Simulation summary

Nb2 Ta1 Ti1 W4 (C2/m, no. 12) | PET-OMat-S (machine-learned potential) | volume per atom 16.9 Å³ per atom
Ti3NbMoSi3 (P4mm) | HSE12s | volume per atom 15.2 Å³ per atom